First-principles data

| compound | symmetry | functional | volume [Å³ per atom] |
|---|---|---|---|
| AlGa2PAs2 | P1 | PET-MAD-S 1.6 (machine-learned potential) | 22 |
| GaBiO3 | R3c, #161 | PBEsol | 12 |
| Ba3GeO5 | I4/mcm, #140 | SevenNet-0 (machine-learned potential) | 18 |
| Al5Cd2 | I4/mmm, #139 | PBEsol | 18 |